Computed values

formula & space group & case & theory & remark & result \\
\hline
Si-N bond-breaking reaction in wet etching of silicon nitride (modeled as a Si(NH$_{2}$)$_{2}$(OH)-N(SiH$_{3}$)$_{2}$ cluster) by aqueous HF$_{2}$⁻ with NH$_{4}$⁺ & - & explicit solvation by 3 extra waters, 1 molar etchant in preassociated form, associative channel & r2SCAN-D4/SMD//B3LYP-D4 & this method missed its lab check & relative free energy of the product complex (PC) at 25 °C, with the sum of the isolated reactants set to zero -62.8 kJ/mol \\
O vacancy near the interface between amorphous HfO$_{2}$ and monolayer MoS$_{2}$, HfO$_{2}$ on top & - & in a-HfO$_{2}$, 3.0 Å from interface 2, site bonded to 4 Hf, E$_{F}$ at the monolayer MoS$_{2}$ VBM, referenced to molecular O$_{2}$ & r2SCAN+rVV10 & one site in one model; not checked against measurements & formation energy for a defect charge of +1 4.25 eV \\
Ge(100)-(2×1), with one H on each dimer atom, after replacing 6.3 H per nm² by Cl & - & reaction H(surface) + HCl(g) → Cl(surface) + H2(g), 1.28 nm² cell & rev-vdW-DF2//r2SCAN+rVV10 & r2SCAN+rVV10 missed its lab check on metals & mean reaction energy between zero coverage and this coverage -0.65 eV; mean ΔE$_{rxn}$ from 4.7 nm⁻² up to this coverage -0.58 eV \\
[TiO(C$_{6}$H$_{5}$NO$_{2}$)(H$_{2}$O)$_{4}$]²⁺ complex in water & - & distorted octahedral, singlet, ligand bound by 1 carboxyl O, protonated at ring N; ligand, in any protonation state: picolinate & ωB97M-V/SMD//B3LYP-D4 with no outer waters & - & IAO charge on Ti 1.45 e; intrinsic atomic orbital charge on the picolinate ligand 0.41 e; IAO charge on the oxo ligand -0.57 e; IAO group charge averaged over the water ligands 0.18 e; IAO charge on the most positive H 0.457 e \\
2H-MoTe$_{2}$ & - & $\mathrm{Cd_{Mo}}$ & r2SCAN+rVV10 with HSE06 band edges & a charge may not be stable; a further charge may be stable & most positive stable charge 2 e; lowest stable defect charge state -2 e \\
gaseous SbCl3(py) & - & name: trichloro(pyridine)antimony & ωB97X-D3(BJ) & - & largest angle subtended at Sb by Cl and N 170 degrees \\
amorphous Ga-Zn oxide (Ga:Zn = 1:1) & - & Ga atom (with a share of the trapped electrons; neighbours O at 1.90, 1.91 and 1.91 Å; nearest metal Ga at 2.54 Å; 1.88 Å from the defect) at an O vacancy (charge 0; the missing O was bonded to 3 Ga; nearest metals Ga at 1.5 Å, Ga at 1.9 Å, Ga at 2.1 Å, Zn at 3.2 Å and Zn at 3.6 Å) & HSE06 ΔSCF on r2SCAN geometries & not checked against measurements; a learned potential made the glass; includes a lasting rearrangement of the glass & Ga 2p core-level binding energy shift relative to the Ga average in the defect-free film -0.54 eV \\
polar orthorhombic (Pca21) ZrO2 with Zn on 3.12% of the cation sites and Mo on 3.12% of the cation sites & - & stress-free, one quasi-random Zr30ZnMoO64 cell, lowest unconstrained path found for polarization reversal in 32 formula units & GGA-PBEsol & not checked against measurements & ferroelectric switching energy barrier 18.0 meV per formula unit \\
monoclinic ZrO$_{2}$ & - & $\mathrm{Mg_{Zr}}$-$\mathrm{Mg_{Zr}}$ complex, charge -2, atom: Mg with 6 O at 2.06 to 2.34 Å, part of the defect & r2SCAN ΔSCF & such values missed their lab check, which had only other elements; the frozen core may make Mg's shifts 10 to 20% too large & Mg 2p XPS chemical shift vs. Mg on the Zr site (q = -2) 0.09 eV; initial-state component of the Mg 2p XPS chemical shift, referenced to magnesium substituting for zirconium in the -2 charge state 0.12 eV; final-state component of the Mg 2p CLS (vs. Mg_Zr with q = -2) -0.03 eV \\
OsAl & Pm-3m & $\mathrm{Na_{Os}}$ & r²SCAN & - & partial charge on sodium from Bader analysis 0.72 e; Na site moment, m(Na) 0 μ_B; trace of the relaxation volume tensor 6.5 Å³; closest Na-Al contact 2.71 angstrom; closest Na-Os contact 3.01 angstrom \\
reaction HF* → F* + H* on Al-terminated γ-TiAl(110) precovered with 21.2 F per nm² & - & in-plane cell area 1.37 nm² & rev-vdW-DF2 & the layer has a lower arrangement that the search missed; the surface itself rearranges; the layer rearranges into a lower form than its reference; may include a further rebuilding of the surface; the layer is metastable & d(F–H) at the transition state for the bond being cleaved 1.04 angstrom; magnitude of the TS imaginary frequency with the slab atoms held fixed 307 1/cm; q$_{ads}$(TS), net Bader charge -0.28 e; E$_{ZPE}$(TS) − E$_{ZPE}$(IS) -0.10 eV \\
the reaction SiH3N(CH3)2* → N(CH3)2* + SiH3* on Si-terminated MnP-type RhSi(011) (axes b < a < c) precovered with 7.6 Cl per nm² & - & 1.58 nm² cell & harmonic transition-state theory on optB88-vdW//rev-vdW-DF2 & the same calculation in rev-vdW-DF2 missed its lab check on clean surfaces' barriers; the layer rearranges into a higher form than its reference, and a lower one may exist; may be too fast, as any rise to the separated fragments isn't counted & log10 k$_{f}$(200 °C) in s⁻¹ 7.8; log10 k$_{f}$(300 °C) in s⁻¹ 8.7; log10 k$_{f}$(400 °C) in s⁻¹ 9.3 \\
MoN & Pnma & $\mathrm{Pt_{i}}$ & r²SCAN & not checked against measurements; the perfect host can distort, which makes this less sure; it pushes an atom of N off its site & dissolution energy of Pt, referenced to bulk Pt 8.10 eV \\
zircon-type HfSiO$_{4}$ & - & $\mathrm{B_{Si}}$-$\mathrm{B_{Si}}$ complex, charge -1, spin 1/2, about C1 symmetry, nucleus: B with 4 O at 1.44 to 1.63 Å, part of the defect, 1.63 Å from the atom with the most spin & PBEsol on HSE06 geometries & this charge is never the stable one & isotropic ¹¹B hyperfine coupling constant -11.7 MHz; b(¹¹B) (A∥ = a + 2b) 1.37 MHz; C$_{Q}$(¹¹B) 1.31 MHz; spin density integrated over the atom's Voronoi cell -0.011 electrons \\
gas-phase abstraction Mo((CH3)3CN)2(N(CH3)2)2 + OH → Mo((CH3)3CN)2(CH3NCH2)(N(CH3)2) + H2O & - & - & ωB97X-D3(BJ) & - & internuclear separation of the reacting C–H bond in the first reactant 1.10 angstrom; C–H Mayer bond order in the first reactant (reacting bond) 0.95; Hirshfeld partial charge on the Mo atom of the first reactant 0.76 e; Hirshfeld (stockholder) charge on the carbon atom at the site of reaction in the first reactant -0.07 e \\
SiC(0001) & P6$_{3}$mc & 20.2 Å wurtzite slab, 1×1 in-plane cell, relaxed, cut plane between layers 1.90 Å apart, Si/C-terminated, on the Si termination, the C lying 0.61 Å below the outermost atom & r²SCAN & may depend on the slab's thickness & z − z$_{bulk}$ (z along the outward surface normal) 0.01 angstrom; in-plane displacement from the bulk position 0.00 angstrom; q$_{Bader}$ -2.73 e; closest C-Si contact 1.878 angstrom; local magnetic moment 0.08 μ_B \\
amorphous In-Ga-Zn oxide (In:Ga:Zn = 2:1:3) & - & 11 O atoms (those within 4 Å of the defect) at an O vacancy (charge +2; the missing O was bonded to 2 In and 2 Zn; nearest metals In at 2.3 Å, In at 2.6 Å, Zn at 2.7 Å, Zn at 3.0 Å and Zn at 3.1 Å) & r²SCAN & not checked against measurements; a learned potential made the glass; without the cell's charged background, about 0.2 eV higher per unit of positive charge & mean O 1s binding energy shift in the initial-state approximation, relative to the same atoms without the defect 0.24 eV \\
the reaction Ru(CH2CHCHCH2)(CO)3* → Ru(CO)3* + CH2CHCHCH2* on Ru(0001) precovered with 10.1 O per nm² & - & 1.59 nm² cell & harmonic transition-state theory on rev-vdW-DF2 & this method missed its lab check on clean surfaces' barriers; a ligand is bound by another atom than usual; the barrier may be too high, as the path starts above the reactants' lowest state; only an estimate, as no saddle converged; may be too fast, as any rise to the separated fragments isn't counted & log10 k$_{f}$(200 °C) in s⁻¹ 7.9; log10 k$_{f}$(300 °C) in s⁻¹ 9.4; log10 k$_{f}$(400 °C) in s⁻¹ 10.5 \\
Cl-terminated Si(100)-(2×1) (one Cl per dimer atom) & - & etch step (*Si)2(*SiCl)CCl + Cl2(g) → (*Si)2CCl2 + *SiCl2 (Cl2 breaking the C-Si dimer bond; C in place of the reacting Si atom), simulation cell of 1.18 nm² & r2SCAN+rVV10 & - & outward dipole difference per cell, μ$_{final}$ − μ$_{initial}$, between the surfaces after and before the step, with any gaseous product desorbed 0.02 e Å \\
fluorinated (001) surface of monoclinic HfO$_{2}$ with a bridging F coverage of 7.6 nm⁻² & - & C atom (bonded to 2 H and C, and to Hf of the surface) of intact adsorbed C2H4, coverage = 0.95/nm2 & HSE06 ΔSCF on r2SCAN+rVV10 geometries & not checked against measurements; one of several forms of this termination; the surface is metastable, as it has a lower form & chemical shift ΔE$_{b}$ of the carbon 1s binding energy relative to carbon bonded to 2 hydrogen atoms and to carbon in C$_{2}$H$_{4}$ vapour -0.22 eV \\
GaN(0001), with OH on three in four of the top Ga atoms and H2O on the rest & - & reaction O-H* + WF6 → O-WF5* + HF (first ligand exchange), 1.05 nm² cell & transition-state theory on RPBE//r2SCAN+rVV10 & r2SCAN+rVV10 missed its lab check on barriers; a higher saddle may lie on the way; other bonds change too; the polar slab has an unscreened field & log rate (base 10, s⁻¹ per free site) with the gas at 1 Torr as the initial state, at 200 °C -10.8; log rate (base 10, s⁻¹ per free site) with the gas at 1 Torr as the initial state, at 300 °C -8.9; log rate (base 10, s⁻¹ per free site) with the gas at 1 Torr as the initial state, at 400 °C -7.5 \\
hydroxylated anatase TiO2(001), with 4.7 terminal OH per nm² & - & recoil ejection of OH from the surface, kick along the outward normal to the group OH as a whole, which has 1 O-Ti bond to the surface and whose O lies 0.75 Å below the highest atom, 1.28 nm² cell at 0 K & PBEsol on r2SCAN geometries & not checked against measurements & unrelaxed removal energy of neutral OH (all atoms fixed) 5.58 eV \\
the reaction Rh(MeCp)(chd)* + H* → Rh(chd)* + MeCpH* on Rh(211) & - & MeCpH: 1-methylcyclopentadiene, chd: 1,3-cyclohexadiene & harmonic transition-state theory on rev-vdW-DF2 & this method missed its lab check on barriers; the saddle is only one stage's, and another may be higher; a lower path, on which other bonds change too, may exist; DFT didn't follow the whole path & log10 of the reverse rate constant in s⁻¹ at 300 °C, per site at unit coverages -10.2 \\
aqueous Si-F hydrolysis on post-halogen-etch Si (Si(SiH$_{3}$)$_{3}$-F cluster) with H$_{3}$O⁺ as the acid & - & plus 4 explicit H2O, etchant conc. 1 M, proceeding associatively & PBE0-D3(BJ)/SMD//B3LYP-D4 & this method missed its lab check; probably too high, as the hydronium must stay beside the bond & Gibbs free energy of association of the separated reactants into the reactant complex at 25 °C 29.4 kJ/mol; Gibbs energy of the addition intermediate at 25 °C measured from the isolated reactants 72.3 kJ/mol; relative free energy of the product complex (PC) at 25 °C, with the sum of the isolated reactants set to zero 36.3 kJ/mol \\